First-principles data

Crystal & Symmetry & Theory & Result \\
\hline
HgPd5P & P4/mmm & DFT (r2SCAN) & ε_2 at 0.5 eV excluding the intraband (Drude) term 31; ε_2 at 0.75 eV excluding the intraband (Drude) term 38; ε_2 at 1 eV excluding the intraband (Drude) term 33; ε_2 at 1.25 eV excluding the intraband (Drude) term 29; ε_2 at 1.5 eV excluding the intraband (Drude) term 28; ε_2 at 2 eV excluding the intraband (Drude) term 21 \\
MoNb2Te6 & C2/m & r²SCAN+rVV10 & ε_2 at 3 eV excluding the intraband (Drude) term 12; ε_2 at 5 eV excluding the intraband (Drude) term 9.6 \\
Mo3W2V2 & C2/m & DFT (r2SCAN) & ε_2 at 0.5 eV excluding the intraband (Drude) term 58; ε_2 at 0.75 eV excluding the intraband (Drude) term 43; ε_2 at 1 eV excluding the intraband (Drude) term 41; ε_2 at 1.25 eV excluding the intraband (Drude) term 37; ε_2 at 1.5 eV excluding the intraband (Drude) term 33; ε_2 at 2 eV excluding the intraband (Drude) term 27 \\
ZnPd9Mg2 & P4/mmm & DFT (r2SCAN) & ε_2 at 0.5 eV excluding the intraband (Drude) term 94; ε_2 at 0.75 eV excluding the intraband (Drude) term 54; ε_2 at 1 eV excluding the intraband (Drude) term 24; ε_2 at 1.25 eV excluding the intraband (Drude) term 17; ε_2 at 1.5 eV excluding the intraband (Drude) term 17; ε_2 at 2 eV excluding the intraband (Drude) term 17 \\
bismuth monophosphide & C2/m & r²SCAN+rVV10 & ε_2 at 0.5 eV excluding the intraband (Drude) term 22; ε_2 at 0.75 eV excluding the intraband (Drude) term 15; ε_2 at 1 eV excluding the intraband (Drude) term 20; ε_2 at 1.25 eV excluding the intraband (Drude) term 14; ε_2 at 1.5 eV excluding the intraband (Drude) term 14; ε_2 at 2 eV excluding the intraband (Drude) term 9.8 \\
Ba2RhAg & R3m & r²SCAN+rVV10 & ε_2 at 3 eV excluding the intraband (Drude) term 6.7; ε_2 at 5 eV excluding the intraband (Drude) term 2.6 \\
Al3PdZr3Ge2 & P-62m & DFT (r2SCAN) & ε_2 at 0.5 eV excluding the intraband (Drude) term 56; ε_2 at 0.75 eV excluding the intraband (Drude) term 37; ε_2 at 1 eV excluding the intraband (Drude) term 28; ε_2 at 1.25 eV excluding the intraband (Drude) term 29; ε_2 at 1.5 eV excluding the intraband (Drude) term 22; ε_2 at 2 eV excluding the intraband (Drude) term 25 \\
BiSn3 & Fm-3m & r²SCAN+rVV10 & ε_2 at 3 eV excluding the intraband (Drude) term 7.5; ε_2 at 5 eV excluding the intraband (Drude) term 2.8 \\
WCrFeAl & F-43m & DFT (r2SCAN) & ε_2 at 0.5 eV excluding the intraband (Drude) term 54; ε_2 at 0.75 eV excluding the intraband (Drude) term 38; ε_2 at 1 eV excluding the intraband (Drude) term 30; ε_2 at 1.25 eV excluding the intraband (Drude) term 23; ε_2 at 1.5 eV excluding the intraband (Drude) term 26; ε_2 at 2 eV excluding the intraband (Drude) term 30 \\
Ti3MoB4 & Pm & DFT (r2SCAN) & ε_2 at 3 eV excluding the intraband (Drude) term 17; ε_2 at 5 eV excluding the intraband (Drude) term 11 \\
Au3Ca8As2 & Cmmm & DFT (r2SCAN) & ε_2 at 0.5 eV excluding the intraband (Drude) term 43; ε_2 at 0.75 eV excluding the intraband (Drude) term 27; ε_2 at 1 eV excluding the intraband (Drude) term 23; ε_2 at 1.25 eV excluding the intraband (Drude) term 12; ε_2 at 1.5 eV excluding the intraband (Drude) term 8.0; ε_2 at 2 eV excluding the intraband (Drude) term 3.5 \\
Ga7PtCa2 & P-4m2 & DFT (r2SCAN) & ε_2 at 3 eV excluding the intraband (Drude) term 17; ε_2 at 5 eV excluding the intraband (Drude) term 7.3 \\
ZrHfCS & P63mc & DFT (r2SCAN) & ε_2 at 3 eV excluding the intraband (Drude) term 8.6; ε_2 at 5 eV excluding the intraband (Drude) term 8.5 \\
PdIrLaSb2 & P4/nmm & DFT (r2SCAN) & ε_2 at 0.5 eV excluding the intraband (Drude) term 47; ε_2 at 0.75 eV excluding the intraband (Drude) term 23; ε_2 at 1 eV excluding the intraband (Drude) term 18; ε_2 at 1.25 eV excluding the intraband (Drude) term 15; ε_2 at 1.5 eV excluding the intraband (Drude) term 13; ε_2 at 2 eV excluding the intraband (Drude) term 11 \\
Ag3NiLa4 & P4/mmm & DFT (r2SCAN) & ε_2 at 0.5 eV excluding the intraband (Drude) term 62; ε_2 at 0.75 eV excluding the intraband (Drude) term 25; ε_2 at 1 eV excluding the intraband (Drude) term 18; ε_2 at 1.25 eV excluding the intraband (Drude) term 16; ε_2 at 1.5 eV excluding the intraband (Drude) term 14; ε_2 at 2 eV excluding the intraband (Drude) term 14 \\
Y3Au7Ge4 & C2/m & DFT (r2SCAN) & ε_2 at 3 eV excluding the intraband (Drude) term 15; ε_2 at 5 eV excluding the intraband (Drude) term 7.1 \\
NiNb3C & Cmcm & DFT (r2SCAN) & ε_2 at 3 eV excluding the intraband (Drude) term 18; ε_2 at 5 eV excluding the intraband (Drude) term 12 \\
Ga6CuLa & P4/mmm & DFT (r2SCAN) & ε_2 at 0.5 eV excluding the intraband (Drude) term 128; ε_2 at 0.75 eV excluding the intraband (Drude) term 59; ε_2 at 1 eV excluding the intraband (Drude) term 39; ε_2 at 1.25 eV excluding the intraband (Drude) term 30; ε_2 at 1.5 eV excluding the intraband (Drude) term 27; ε_2 at 2 eV excluding the intraband (Drude) term 24 \\
Al3Ag3Mg & R-3 & DFT (r2SCAN) & ε_2 at 0.5 eV excluding the intraband (Drude) term 41; ε_2 at 0.75 eV excluding the intraband (Drude) term 15; ε_2 at 1 eV excluding the intraband (Drude) term 15; ε_2 at 1.25 eV excluding the intraband (Drude) term 11; ε_2 at 1.5 eV excluding the intraband (Drude) term 10; ε_2 at 2 eV excluding the intraband (Drude) term 16 \\
PtRhCa2P2 & Pmc21 & DFT (r2SCAN) & ε_2 at 0.5 eV excluding the intraband (Drude) term 19; ε_2 at 0.75 eV excluding the intraband (Drude) term 9.0; ε_2 at 1 eV excluding the intraband (Drude) term 5.9; ε_2 at 1.25 eV excluding the intraband (Drude) term 11; ε_2 at 1.5 eV excluding the intraband (Drude) term 17; ε_2 at 2 eV excluding the intraband (Drude) term 14 \\
Ga5Mg3 & Cmcm & DFT (r2SCAN) & ε_2 at 0.5 eV excluding the intraband (Drude) term 38; ε_2 at 0.75 eV excluding the intraband (Drude) term 33; ε_2 at 1 eV excluding the intraband (Drude) term 37; ε_2 at 1.25 eV excluding the intraband (Drude) term 37; ε_2 at 1.5 eV excluding the intraband (Drude) term 40; ε_2 at 2 eV excluding the intraband (Drude) term 52 \\
Th3Ge2 & P4/mbm & DFT (r2SCAN) & ε_2 at 3 eV excluding the intraband (Drude) term 14; ε_2 at 5 eV excluding the intraband (Drude) term 8.6 \\
Pt2IrRh & I-4m2 & DFT (r2SCAN) & ε_2 at 3 eV excluding the intraband (Drude) term 14; ε_2 at 5 eV excluding the intraband (Drude) term 4.0 \\
AlVMn2 & P4/mmm & DFT (r2SCAN) & ε_2 at 0.5 eV excluding the intraband (Drude) term 12; ε_2 at 0.75 eV excluding the intraband (Drude) term 16; ε_2 at 1 eV excluding the intraband (Drude) term 25; ε_2 at 1.25 eV excluding the intraband (Drude) term 22; ε_2 at 1.5 eV excluding the intraband (Drude) term 20; ε_2 at 2 eV excluding the intraband (Drude) term 16 \\